{"formula": "Mg2Sb3(BF4)4F9", "sg": "P3", "xc": "DD-r2SCANH with spin-orbit coupling", "energy by which the lowest direct gap exceeds the band gap with the DD-r2SCANH functional [eV]": 0.07}